Calculated properties

When the reaction Ru(acac)2(CO)2* + H* → Ru(acac)(CO)2* + Hacac* on Ru(10-15) (Hacac: acetylacetone (enol), acac: acetylacetonate) is calculated with RPBE//rev-vdW-DF2 (remark: this method puts whole depositions too far uphill), the ΔEr (each adsorbed species calculated separately) is -1.82 eV.
We ran r²SCAN+rVV10//rev-vdW-DF2 on the reaction Ni(CO)4* → Ni(CO)3* + CO* on Al/Ni-terminated NiAl(110) precovered with 12.8 Al per nm² (0.94 nm² cell) (remark: this method puts whole depositions too far uphill; the surface itself rearranges; an adsorbed state may be short-lived) and found that its ΔEr (each adsorbed species calculated separately) is -0.34 eV.
We ran r²SCAN on r²SCAN+rVV10 geometries on the reaction Ti-O + CH3OH → Ti-OCH3 + H-O of one molecule with one Ti-O bond in non-crystalline TiO2 (lowest identified by screening such bonds) (remark: the same calculation in r2SCAN+rVV10 missed its lab check on reaction energies; a learned potential made the glass; the search is unsure in glasses with a metal; the attacked bond doesn't fully break; includes a lasting rearrangement of the glass) and found that its net reaction energy E_rxn (reference: molecule in vacuum and empty glass matrix, negative values favorable) is 0.30 eV.
When the reaction Et* + H* → C2H6 (ligand's removal by adsorbed hydrogen; following C2H6 → Et* + H*) on Cu(111) surface, no adsorbates or surface termination groups (A = 0.88 nm² per surface cell) is calculated with rev-vdW-DF2//r²SCAN+rVV10 (remark: not checked against measurements), the energy of reaction to the separated products is -0.75 eV, the reaction energy with products still adsorbed is -0.94 eV and the E_des (product) is 0.19 eV.
We ran r²SCAN+rVV10//rev-vdW-DF2 on Al(N(CH3)2)2* + RuF5* → Al(N(CH3)2)2F* + RuF4* on the Al/Ru-terminated RuAl(110) surface (remark: this method puts whole depositions too far uphill; the energy of spin polarization is rev-vdW-DF2's; the slab's lower magnetic state isn't used) and found that its ΔEr (each adsorbed species calculated separately) is -2.17 eV.
When SiH2I2(a) → SiHI2(a) + H(a) on the Si-terminated (110) face of Mo5Si3 is calculated with optB88-vdW//rev-vdW-DF2 (remark: not checked against measurements), the ΔEr (each adsorbed species calculated separately) is -0.44 eV.
We ran RPBE//r²SCAN+rVV10 on the reaction SiH2CH3* + H* → SiH2* + CH4(g) (elimination from an adsorbed fragment; the group's CH3 leaves with the other site's H) at neighbouring atoms of two dimers in one row (Ge-SiH2CH3 and Ge-H) on 2×1-reconstructed Ge(001), otherwise H-terminated (A = 2.56 nm² per surface cell) (remark: not checked against measurements; a state with two lone dangling bonds may have a lower, spin-polarized form; other bonds change too; the path's product lies well above the lowest) and found that its reaction energy with products still adsorbed is 0.94 eV.
When the surface reaction SiH3SiH2SiH2_ads → SiH3SiH2_ads + SiH2_ads at the Co/Si-terminated (110) surface of CoSi2 is calculated with optB88-vdW//rev-vdW-DF2 (remark: not checked against measurements; a bond is so stretched that an adsorbate may be little more than its pieces), the ΔEr (each adsorbed species calculated separately) is -0.42 eV.